Simulation summary

At the DFT (r2SCAN) level, PdAg$_6$Au$_2$ (space group #12) shows a mean Bader charge (Pd) of -0.23 e, a mean Bader charge (Ag) of 0.12 e and a mean Bader charge (Au) of -0.24 e.
According to DFT (r2SCAN), TlRa$_2$Ca$_3$Cu$_4$O$_{11}$ (space group #25) has a mean Bader charge (Tl) of 1.40 e, a mean Bader charge (Ra) of 1.60 e, a mean Bader charge (Ca) of 1.58 e, a mean Bader charge (Cu) of 1.06 e and a mean Bader charge (O) of -1.24 e.
At the r²SCAN+rVV10 level, YSc$_4$Sb$_5$ (space group #71) shows a mean Bader charge (Y) of 1.70 e, a mean Bader charge (Sc) of 1.59 e and a mean Bader charge (Sb) of -1.61 e.
At the DFT (r2SCAN) level, ScAsO$_4$ (space group #63) shows a mean Bader charge (Sc) of 2.19 e, a mean Bader charge (As) of 2.87 e and a mean Bader charge (O) of -1.26 e.
According to DFT (r2SCAN), La12Co6Ni (space group Im-3) has a mean Bader charge (La) of 0.82 e, a mean Bader charge (Co) of -1.28 e and a mean Bader charge (Ni) of -1.60 e.
At the DFT (r2SCAN) level, Pu$_2$Pt (space group #62) shows a mean Bader charge (Pu) of 0.94 e and a mean Bader charge (Pt) of -1.89 e.
According to r²SCAN+rVV10, NaTlZrBr$_6$ (space group #163) has a mean Bader charge (Na) of 0.87 e, a mean Bader charge (Tl) of 0.73 e, a mean Bader charge (Zr) of 2.29 e and a mean Bader charge (Br) of -0.65 e.
At the r²SCAN+rVV10 level, C$_7$H$_{14}$ClNS$_2$Sn (space group #2) shows a mean Bader charge (N) of -1.26 e, a mean Bader charge (H) of 0.04 e, a mean Bader charge (Sn) of 1.71 e, a mean Bader charge (C) of 0.00 e, a mean Bader charge (S) of -0.20 e and a mean Bader charge (Cl) of -0.69 e.
At the DFT (r2SCAN) level, Ni$_2$Ga (space group #164) shows a mean Bader charge (Ni) of -0.19 e and a mean Bader charge (Ga) of 0.39 e.
According to r²SCAN+U, Ca3Fe2Hf2SiO12 (space group I41/acd) has a mean Bader charge (Ca) of 1.62 e, a mean Bader charge (Fe) of 1.82 e, a mean Bader charge (Hf) of 2.72 e, a mean Bader charge (Si) of 3.31 e and a mean Bader charge (O) of -1.44 e.
At the DFT (r2SCAN) level, Ni$_{13}$Ga$_9$ (space group #12) shows a mean Bader charge (Ni) of -0.26 e and a mean Bader charge (Ga) of 0.37 e.
According to r²SCAN+rVV10, La$_2$AgInSe$_5$ (space group #36) has a mean Bader charge (Ag) of 0.32 e, a mean Bader charge (La) of 1.86 e, a mean Bader charge (In) of 1.16 e and a mean Bader charge (Se) of -1.04 e.
According to r²SCAN+rVV10, C$_{28}$H$_{12}$F$_4$I$_2$N$_2$ (space group #2) has a mean Bader charge (C) of 0.14 e, a mean Bader charge (H) of 0.07 e, a mean Bader charge (N) of -1.32 e, a mean Bader charge (I) of 0.29 e and a mean Bader charge (F) of -0.68 e.
At the r²SCAN+U level, K$_3$NpTi$_2$O$_8$ (space group #164) shows a mean Bader charge (K) of 0.86 e, a mean Bader charge (Np) of 2.76 e, a mean Bader charge (Ti) of 2.22 e and a mean Bader charge (O) of -1.22 e.
At the r²SCAN+rVV10 level, KCeSeS (space group R3m) shows a mean Bader charge (K) of 0.81 e, a mean Bader charge (Ce) of 1.84 e, a mean Bader charge (Se) of -1.30 e and a mean Bader charge (S) of -1.35 e.
According to DFT (r2SCAN), Ba$_2$(OH)$_2$ICl (space group #156) has a mean Bader charge (Ba) of 1.60 e, a mean Bader charge (O) of -1.35 e, a mean Bader charge (H) of 0.54 e, a mean Bader charge (I) of -0.76 e and a mean Bader charge (Cl) of -0.83 e.
At the r²SCAN+rVV10 level, TlYGa2I6 (space group R3) shows a mean Bader charge (Tl) of 0.62 e, a mean Bader charge (Y) of 1.96 e, a mean Bader charge (Ga) of 0.56 e and a mean Bader charge (I) of -0.62 e.
At the DFT (r2SCAN) level, Y$_{12}$Al$_7$As (space group #140) shows a mean Bader charge (Y) of 1.40 e, a mean Bader charge (Al) of -2.11 e and a mean Bader charge (As) of -1.98 e.
At the DFT (r2SCAN) level, Zr$_4$FeNiAs$_2$ (space group #6) shows a mean Bader charge (Zr) of 1.43 e, a mean Bader charge (Fe) of -1.22 e, a mean Bader charge (Ni) of -1.38 e and a mean Bader charge (As) of -1.57 e.
According to DFT (r2SCAN), Li$_3$Mg$_2$ReO$_6$ (space group #12) has a mean Bader charge (Li) of 0.91 e, a mean Bader charge (Mg) of 1.75 e, a mean Bader charge (Re) of 2.47 e and a mean Bader charge (O) of -1.45 e.
According to r²SCAN+U, AgCu$_3$Co$_4$O$_{12}$ (space group #204) has a mean Bader charge (Ag) of 0.98 e, a mean Bader charge (Cu) of 1.32 e, a mean Bader charge (Co) of 1.60 e and a mean Bader charge (O) of -0.95 e.
According to DFT (r2SCAN), AgGa$_3$Sn (space group #11) has a mean Bader charge (Ag) of -0.30 e, a mean Bader charge (Ga) of 0.05 e and a mean Bader charge (Sn) of 0.16 e.
According to r²SCAN+rVV10, C16H20BrN (space group P21) has a mean Bader charge (C) of 0.06 e, a mean Bader charge (H) of 0.02 e, a mean Bader charge (N) of -1.25 e and a mean Bader charge (Br) of -0.11 e.
According to DFT (r2SCAN), L12 TiZn$_3$ has a mean Bader charge (Ti) of 1.24 e and a mean Bader charge (Zn) of -0.41 e.
At the r²SCAN+rVV10 level, CsTlHfCl6 (space group P-31c) shows a mean Bader charge (Cs) of 0.89 e, a mean Bader charge (Tl) of 0.79 e, a mean Bader charge (Hf) of 2.51 e and a mean Bader charge (Cl) of -0.70 e.
At the DFT (r2SCAN) level, ScZrCSe (space group #164) shows a mean Bader charge (Sc) of 1.72 e, a mean Bader charge (Zr) of 1.81 e, a mean Bader charge (C) of -2.22 e and a mean Bader charge (Se) of -1.31 e.
According to r²SCAN+rVV10, C14H9BrN4O (space group C2/m) has a mean Bader charge (C) of 0.33 e, a mean Bader charge (H) of 0.09 e, a mean Bader charge (O) of -1.20 e, a mean Bader charge (N) of -1.04 e and a mean Bader charge (Br) of -0.01 e.
At the DFT (r2SCAN) level, NaAlSeS (space group #24) shows a mean Bader charge (Na) of 0.86 e, a mean Bader charge (Al) of 2.30 e, a mean Bader charge (Se) of -1.55 e and a mean Bader charge (S) of -1.61 e.
At the DFT (r2SCAN) level, K3GeF7 (space group P4/mbm) shows a mean Bader charge (K) of 0.91 e, a mean Bader charge (Ge) of 2.79 e and a mean Bader charge (F) of -0.79 e.
At the r²SCAN+rVV10 level, Ag$_2$MoO$_2$F$_4$ (space group #12) shows a mean Bader charge (Ag) of 0.82 e, a mean Bader charge (Mo) of 2.98 e, a mean Bader charge (O) of -0.96 e and a mean Bader charge (F) of -0.67 e.
According to r²SCAN+U, ZnFeF$_5$ (space group #2) has a mean Bader charge (Zn) of 1.56 e, a mean Bader charge (Fe) of 2.17 e and a mean Bader charge (F) of -0.75 e.
According to DFT (r2SCAN), Ta14NbMo (space group Cmmm) has a mean Bader charge (Ta) of 0.04 e, a mean Bader charge (Nb) of 0.14 e and a mean Bader charge (Mo) of -0.68 e.